Crystal, System, Method, Remark, Length of the F–B bond [angstrom], Height above the topmost non-hydrogen atom of the adsorbate-free surface [angstrom]
"Si(111), with one CH3 on each top Si atom", "F atom (in BF2; bonded to B; one of 2 alike) of reacted BF3 (split into CH3BF2 (with CH3 from the slab, with no bond to the surface) and F (on Si)), coverage 0.87 per nm²", r2SCAN+rVV10, other products may be lower, 1.33, 2.1
"dehydrated a-SiO2 (strained, exposed Si sites, 1.4 free OH nm⁻²)", "F atom (in BF2; bonded to B; one of 2 alike) of reacted BF3 (split into BF2 (on O) and F (on Si)), adsorbate coverage of 0.69 per nm²", r2SCAN+rVV10, "one small patch, and a learned potential made the glass; the surface is metastable, as it has a lower form; other products may be lower", 1.32, -0.9